Computed values

monoclinic CN$_{4}$NbZr$_{4}$ (Cm), neutral C interstitial, 30-atom cell, μ$_{i}$ = μ$_{i}$(pure element); r2SCAN (remark: doubtful: the cells may differ in a second way, such as a distortion that only some of them made, so their differences needn't come from the stated change); defect formation energy: 4.06 eV